Compound	Space group	System	Functional	Remark	Result
cubic silicon (Si)	Fd$\bar{3}$m, #227	Ti_Si at the 90° Shockley partial, Burgers vector 1/6⟨112⟩, line along ⟨110⟩, glide plane (111), core structure: glide set, with the double-period reconstruction, one defect per 15.4 Å of line	r2SCAN	this method missed its lab check	dislocation binding energy for a Fermi level 0.07 eV above the valence band maximum, positive if attractive 1.02 eV; dislocation binding energy for a Fermi level 0.59 eV above the valence band maximum, positive if attractive 1.03 eV
cubic tungsten (W)	Im$\bar{3}$m, #229	zinc replacing tungsten at the pure edge (1/2)⟨111⟩ dislocation, 1/2⟨111⟩(110) slip system, dislocation line along ⟨112⟩, one defect every 7.7 Å along the dislocation	PBEsol	the same calculation in r2SCAN missed its lab check	binding energy to the dislocation (positive = attractive) 1.08 eV
cubic rhodium (Rh)	Fm$\bar{3}$m, #225	Cl_i at the 1/2⟨110⟩ 60° dislocation, 1/2⟨110⟩(111) slip system, dislocation line along ⟨110⟩, one defect every 8.0 Å along the dislocation	r2SCAN on PBEsol geometries	this method missed its lab check in other metals	binding energy to the dislocation (positive = attractive) 2.95 eV
cubic copper (Cu)	Fm$\bar{3}$m, #225	F_i at the 1/2⟨110⟩ 60° dislocation, 1/2⟨110⟩(111) slip system, dislocation line along ⟨110⟩, one defect every 7.6 Å along the dislocation	RPBE on PBEsol geometries	the same calculation in r2SCAN missed its lab check	binding energy to the dislocation (positive = attractive) 1.00 eV
cubic iridium (Ir)	Fm$\bar{3}$m, #225	silver replacing iridium at the pure edge (1/2)⟨110⟩ dislocation, 1/2⟨110⟩(111) slip system, dislocation line along ⟨112⟩, one defect every 9.4 Å along the dislocation	PBEsol	the same calculation in r2SCAN missed its lab check in other metals	binding energy to the dislocation (positive = attractive) 0.88 eV
cubic nickel (Ni)	Fm$\bar{3}$m, #225	interstitial oxygen atom at the 1/2⟨110⟩ edge dislocation, 1/2⟨110⟩(111) slip system, dislocation line along ⟨112⟩, one defect every 8.7 Å along the dislocation	RPBE	the same calculation in r2SCAN missed its lab check	binding energy to the dislocation (positive = attractive) 0.99 eV
cubic gallium arsenide (GaAs)	F$\bar{4}$3m, #216	carbon on the arsenic sublattice at the As core of an undissociated 60° perfect dislocation, Burgers vector 1/2⟨110⟩, line along ⟨110⟩, glide plane (111), core structure: glide set, with a 5/7 ring and a single period, one defect per 16.0 Å of line	HSE06 on r2SCAN geometries	the same calculation in r2SCAN missed its lab check in Si; includes the potential of a charged line, which depends on the cell	dislocation binding energy for a Fermi level 0.17 eV above the valence band maximum, positive if attractive 1.50 eV; dislocation binding energy for a Fermi level 1.08 eV above the valence band maximum, positive if attractive 0.58 eV
hexagonal gallium nitride (GaN)	P6$_3$mc, #186	Ti substituting for Ga at an a-type threading edge dislocation (TED), Burgers vector 1/3⟨11-20⟩, line along [0001], glide plane (1-100), core structure: 5/7 ring, one defect per 10.4 Å of line	r2SCAN	this method missed its lab check in Si; the core shifts or is rebuilt, so it depends on the defects' spacing	binding energy to the dislocation in charge state +1 (positive = attractive) 0.39 eV
cubic germanium (Ge)	Fd$\bar{3}$m, #227	P substituting for Ge at the Lomer dislocation, Burgers vector 1/2⟨110⟩, line along ⟨110⟩, glide plane (001), core structure: 5/7 ring, one defect per 16.1 Å of line	HSE06 on r2SCAN geometries	the same calculation in r2SCAN missed its lab check in Si; an electronic state is unsure; the crystal between the cell's cores is strongly sheared	dislocation binding energy for a Fermi level 0.05 eV above the valence band maximum, positive if attractive 0.80 eV; dislocation binding energy for a Fermi level 0.14 eV above the valence band maximum, positive if attractive 0.80 eV
cubic molybdenum (Mo)	Im$\bar{3}$m, #229	ruthenium replacing molybdenum at the 71-degree mixed (1/2)⟨111⟩ dislocation, 1/2⟨111⟩(110) slip system, dislocation line along ⟨111⟩, one defect every 8.1 Å along the dislocation	RPBE on PBEsol geometries	the same calculation in r2SCAN missed its lab check in other metals	binding energy to the dislocation (positive = attractive) 0.71 eV
hexagonal silicon carbide (SiC)	P6$_3$mc, #186	B substituting for C at an a-type threading edge dislocation (TED), 4H polytype, b = 1/3⟨11-20⟩, line direction [0001], slip plane (1$\bar{1}$00), lowest-energy core found, defect spacing 10.1 Å along the line	dielectric-dependent r2SCAN hybrid on r2SCAN geometries	the same calculation in r2SCAN missed its lab check in Si; may not be converged with the cell's size; a better reconstructed core would probably bind less	E$_b$ to the dislocation (E$_b$ > 0 attractive), E$_F$ at midgap, q$_{core}$ = 0, q$_{bulk}$ = -1 3.30 eV
hexagonal cobalt (Co)	P6$_3$/mmc, #194	W_Co at the prismatic ⟨a⟩ edge dislocation, b = 1/3⟨11-20⟩, ξ ∥ [0001], gliding on (1$\bar{1}$00), periodic images of the defect 8.2 Å apart along the line	r2SCAN on RPBE geometries	this method missed its lab check in other metals; relaxed with another moment than this method's; this method wrongly puts fcc cobalt below hcp	binding energy to the dislocation (positive = attractive) 0.63 eV
cubic indium phosphide (InP)	F$\bar{4}$3m, #216	substitutional Si on the In site at the P-core 30° Shockley partial, Burgers vector 1/6⟨112⟩, line along ⟨110⟩, glide plane (111), core structure: glide set, with its core atoms paired along the line, one defect per 16.7 Å of line	dielectric-dependent r2SCAN hybrid on r2SCAN geometries	the same calculation in r2SCAN missed its lab check in Si; includes the potential of a charged line, which depends on the cell	binding energy to the dislocation in charge state +1 (positive = attractive) 0.24 eV
hexagonal aluminum nitride (AlN)	P6$_3$mc, #186	Al vacancy at the a-type threading edge dislocation, Burgers vector 1/3⟨11-20⟩, line along [0001], glide plane (1-100), core structure: 4 ring, one defect per 10.0 Å of line	r2SCAN	this method missed its lab check in Si; may include the metastable core's own relaxation	dislocation binding energy for a Fermi level 0.56 eV above the valence band maximum, positive if attractive 6.29 eV; dislocation binding energy for a Fermi level 3.09 eV above the valence band maximum, positive if attractive 4.07 eV
cubic carbon (C)	Fd$\bar{3}$m, #227	carbon vacancy at the full 60° dislocation, Burgers vector 1/2⟨110⟩, line along ⟨110⟩, glide plane (111), core structure: glide set, with a 5/7 ring and its core atoms paired along the line, one defect per 10.1 Å of line	dielectric-dependent r2SCAN hybrid on r2SCAN geometries	the same calculation in r2SCAN missed its lab check in Si	E$_b$ to the dislocation (E$_b$ > 0 attractive), E$_F$ at midgap, q$_{core}$ = 0, q$_{bulk}$ = -1 4.28 eV
Fe	Im-3m	Mn on Fe's site at the 1/2⟨111⟩ screw dislocation, Burgers vector 1/2⟨111⟩, line along ⟨111⟩, one defect per 7.4 Å of line	r2SCAN on RPBE geometries	this method missed its lab check; relaxed with another moment than this method's; the guest's moment changes sign between sites or methods; functionals differ widely in iron	binding energy to the dislocation (positive = attractive) 0.02 eV